solute O at the Σ9 (111)/(-1-15) asymmetric grain boundary ([1-10] tilt axis) in fcc copper, optimal segregation site, A = 1.00 nm² per solute atom / r²SCAN / closest O-Cu separation at the solute atom 1.94 angstrom / Bader charge of solute O -1.12 e / V_Vor(O solute) 9.1 Å3